Simulation summary

revTPSS gives Ba2ScAl3O8 [P3] (remark: doubtful: it includes the strain energy of another functional's geometry) a formation energy of -3.08 eV per atom. SevenNet-l3i5 (machine-learned potential) gives Ni9AuSb2 [P4/mmm] a formation energy of -0.08 eV per atom. WC gives CrFe3 [R-3m] a formation energy of 0.06 eV per atom. r2SCAN gives MoNi3Ag4 [R3m] (remark: doubtful) a formation energy of 0.35 eV per atom. r2SCAN+SOC gives HfZr6In [Cmmm] (Cmmm configuration) (remark: doubtful: it includes the strain energy of another functional's geometry) a formation energy of -0.11 eV per atom. HSE06 predicts that WTi2O6 [C2] (remark: doubtful: it includes the strain energy of another functional's geometry) has a formation energy of -2.52 eV per atom. PBEsol predicts that TaCr4Al3 [P4/mmm] has a formation energy of 0.03 eV per atom. PBEsol predicts that Mg6SSeTe4 [P3m1] has a formation energy of -0.96 eV per atom. PBEsol gives MgHg4S3Te2 [R3m] a formation energy of -0.26 eV per atom. PET-OMAD-S (machine-learned potential) gives NaTlAu2I4 [I222] (remark: doubtful: it relaxed to a cell whose proportions differ from the given one's by over 8%) a formation energy of -0.55 eV per atom. PBEsol predicts that LuScTa2O8 [P2] has a formation energy of -3.29 eV per atom. rSCAN predicts that Ag3AsO3 [R3c] (remark: doubtful: it includes the strain energy of another functional's geometry) has a formation energy of -0.62 eV per atom. r2SCAN predicts that PdPtLiZn [I4/mmm] has a formation energy of -0.59 eV per atom. HSE06 gives Hf5Ga4 [P6_3/mcm] a formation energy of -0.49 eV per atom. SevenNet-0 (machine-learned potential) gives Ir4Zn3Sn [I4/mmm] a formation energy of -0.19 eV per atom. rVV10 predicts that PtV2S2Se4 [C2/m] has a formation energy of -0.59 eV per atom. PBEsol predicts that LaY2Zn6Al6 [Fmmm] has a formation energy of -0.44 eV per atom. PBEsol predicts that Mg3Zn3Se5Te [P3m1] has a formation energy of -0.87 eV per atom. r2SCAN predicts that MgVCo4Ga2 [P4/mmm] has a formation energy of -0.20 eV per atom. LDA predicts that W2MnTe4Se2 [P3m1] (remark: not the ground state; doubtful: it includes the strain energy of another functional's geometry) has a formation energy of -0.11 eV per atom. rev-vdW-DF2 gives NbZnI4 [C2/m] a formation energy of -0.62 eV per atom. rev-vdW-DF2 predicts that MgSnSeTe [P63mc] has a formation energy of -0.65 eV per atom. r2SCAN predicts that Ni2In-type Cu2In has a formation energy of 0.06 eV per atom. Measurements on it find a formation enthalpy of -24 kJ/mol, or -0.0829 eV/atom (η). r2SCAN+rVV10 gives Ga7PAs6 [R3m] (remark: doubtful: it includes the strain energy of another functional's geometry) a formation energy of -0.44 eV per atom.